With HSE06, we obtain for diffusion of interstitial tantalum in α-Al₂O₃ (R3̄c) (path: the lowest for long-range travel along one line, charge +2) (remark: a rival form or path lies close; the supercell may bias an open shell's anisotropy; not checked against measurements) a lowest eigenvalue of the saddle-point elastic dipole tensor relative to the orientation-averaged ground state (positive for lattice expansion) of -2.8 eV, an intermediate principal component of the activation elastic dipole, saddle point minus orientation-averaged ground state (positive if it expands the crystal) of 5.7 eV and a ΔP_max, largest principal elastic dipole of the transition state after subtracting the orientation-averaged ground-state dipole (positive for dilatation of the crystal) of 6.4 eV.
With HSE06, we obtain for diffusion of interstitial iron in wurtzite ZnO (path: the lowest for long-range travel within one plane, charge +2) (remark: a rival form or path lies close; the supercell may bias an open shell's anisotropy; not checked against measurements) a lowest eigenvalue of the saddle-point elastic dipole tensor relative to the orientation-averaged ground state (positive for lattice expansion) of 0.7 eV, an intermediate principal component of the activation elastic dipole, saddle point minus orientation-averaged ground state (positive if it expands the crystal) of 3.1 eV and a ΔP_max, largest principal elastic dipole of the transition state after subtracting the orientation-averaged ground-state dipole (positive for dilatation of the crystal) of 5.4 eV.